At the DFT-r2SCAN level, KRbCdFCl3 [Imm2] (remark: doubtful: the cell and its end members may not have kept one structure) shows an energy relative to the composition-weighted average of Rb2CdFCl3 and K2CdFCl3 in their Immm forms of 0.662 meV/atom.